Calculated properties

Within r²SCAN+rVV10, MgTiSb2F12 (space group P3) is found to have a volume per atom of 14 Å³ per atom.

Ca2Ge3Cl2F12 (space group P1) was studied in r²SCAN+rVV10, where its rigidity modulus equals 13 GPa and its Young's modulus of elasticity equals 33 GPa.